We ran PBE0-D3(BJ)//ωB97X-D3(BJ) on Ni(CO)4 → Ni(CO)3 + CO (gas phase) (remark: not checked against measurements) and found that its bond dissociation energy at 0 K is 1.14 eV.
When the gas-phase bond fission of WCl3 yielding WCl2 + Cl is calculated with r²SCAN-D4//ωB97X-D3(BJ) (remark: not checked against measurements; a ground state's spin is unsure), the bond dissociation energy at 0 K is 4.52 eV.
We ran CCSD(T)//ωB97X-D3(BJ) on the gas-phase dissociation CH2=C=CH2 → CH2C≡CH + H (parent molecule: allene) (remark: not checked against measurements) and found that its bond dissociation energy at 0 K is 3.85 eV.
When the gas-phase bond fission of AlFI2 yielding AlFI + I is calculated with PBE0-D3(BJ)//ωB97X-D3(BJ) (remark: not checked against measurements), the bond dissociation energy at 0 K is 3.34 eV.
When the gas-phase bond fission of TiCl3(O2CH) yielding TiCl2(O2CH) + Cl is calculated with r²SCAN-D4//ωB97X-D3(BJ) (remark: not checked against measurements), the bond dissociation energy at 0 K is 3.63 eV.
When TiCl(NH3) → TiCl + NH3 (gas phase) is calculated with B2GP-PLYP-D3(BJ)//ωB97X-D3(BJ) (remark: not checked against measurements; a ground state's spin is unsure), the bond dissociation energy at 0 K is 1.09 eV.
When the gas-phase bond fission of SiOFBr yielding SiOBr + F is calculated with CCSD(T)//ωB97X-D3(BJ) (remark: not checked against measurements), the bond dissociation energy at 0 K is 6.09 eV.
We ran ωB97M-V//ωB97X-D3(BJ) on the gas-phase dissociation W(CO)4(PF3) → W(CO)3(PF3) + CO (remark: not checked against measurements) and found that its bond dissociation energy at 0 K is 1.86 eV.
We ran PBE0-D3(BJ)//ωB97X-D3(BJ) on Zn(O2CH)2 → Zn(O2CH) + O2CH (gas phase) (remark: not checked against measurements) and found that its bond dissociation energy at 0 K is 4.28 eV.
We ran ωB97M-V//ωB97X-D3(BJ) on the gas-phase dissociation GaCl3(py) → GaCl2(py) + Cl (py: pyridine) (remark: not checked against measurements) and found that its bond dissociation energy at 0 K is 4.50 eV.
We ran B2GP-PLYP-D3(BJ)//ωB97X-D3(BJ) on the gas-phase dissociation Hthd → thd + H (parent molecule: 2,2,6,6-tetramethyl-3,5-heptanedione (enol), thd: the neutral radical of the 2,2,6,6-tetramethyl-3,5-heptanedionato ligand) (remark: not checked against measurements) and found that its bond dissociation energy at 0 K is 4.16 eV.
We ran r²SCAN-D4//ωB97X-D3(BJ) on the gas-phase dissociation Mo(iPrCp)H2 → Mo(iPrCp)H + H (remark: not checked against measurements; a ground state's spin is unsure) and found that its bond dissociation energy at 0 K is 2.83 eV.
We ran ωB97M-V//ωB97X-D3(BJ) on the gas-phase dissociation Ru(CO)2(CNMe) → Ru(CO)2 + CNMe (CNMe: methyl isocyanide) (remark: not checked against measurements) and found that its bond dissociation energy at 0 K is 1.76 eV.
When the gas-phase dissociation GeHEt → GeH + C2H5 is calculated with ωB97M-V//ωB97X-D3(BJ) (remark: not checked against measurements), the bond dissociation energy at 0 K is 2.52 eV.
We ran r²SCAN-D4//ωB97X-D3(BJ) on the gas-phase bond fission of GeH2F yielding GeH2 + F (remark: not checked against measurements) and found that its bond dissociation energy at 0 K is 4.42 eV.
We ran r²SCAN-D4//ωB97X-D3(BJ) on the gas-phase dissociation Mo(allyl)2 → Mo(allyl) + allyl (remark: not checked against measurements; a ground state's spin is unsure) and found that its bond dissociation energy at 0 K is 3.04 eV.
When the gas-phase dissociation BCl3(SMe2) → BCl2(SMe2) + Cl is calculated with ωB97M-V//ωB97X-D3(BJ) (remark: not checked against measurements), the bond dissociation energy at 0 K is 4.82 eV.
We ran PBE0-D3(BJ)//ωB97X-D3(BJ) on the gas-phase dissociation Ga(NMe2)2 → Ga(NMe2) + NMe2 (remark: not checked against measurements) and found that its bond dissociation energy at 0 K is 1.00 eV.
When the gas-phase dissociation MoCp2Cl → MoCp2 + Cl is calculated with B2GP-PLYP-D3(BJ)//ωB97X-D3(BJ) (remark: not checked against measurements), the bond dissociation energy at 0 K is 3.63 eV.
We ran ωB97M-V//ωB97X-D3(BJ) on the gas-phase dissociation Ru(CO)(PMe3) → Ru(CO) + PMe3 (remark: not checked against measurements; a ground state's spin is unsure) and found that its bond dissociation energy at 0 K is 1.57 eV.
We ran B2GP-PLYP-D3(BJ)//ωB97X-D3(BJ) on the gas-phase dissociation Nb(NtBu)(OH)3 → Nb(OH)3 + NtBu (remark: not checked against measurements; a ground state's spin is unsure) and found that its bond dissociation energy at 0 K is 6.00 eV.
We ran ωB97M-V//ωB97X-D3(BJ) on the gas-phase dissociation Ni(CO)2(NCMe) → Ni(CO)2 + MeCN (NCMe: acetonitrile) (remark: not checked against measurements) and found that its bond dissociation energy at 0 K is 0.89 eV.
We ran CCSD(T)//ωB97X-D3(BJ) on Mo–NH3 bond cleavage in gas-phase Mo(NH3) (remark: not checked against measurements; a ground state's spin is unsure) and found that its bond dissociation energy at 0 K is 0.23 eV.
When the gas-phase dissociation TaCl3(OtBu) → TaCl2(OtBu) + Cl is calculated with r²SCAN-D4//ωB97X-D3(BJ) (remark: not checked against measurements), the bond dissociation energy at 0 K is 4.43 eV.